Computed values

## Al1 Ca3 Na3 P4 (P6₃mc), (112̄0) surface plane, terminated by Na (out of NaCaP), with CaP (out of NaCaP) and NaCaAlP₂ beneath
DFT (r2SCAN) results
outer atoms move out from slab middle (Na): -0.14 Å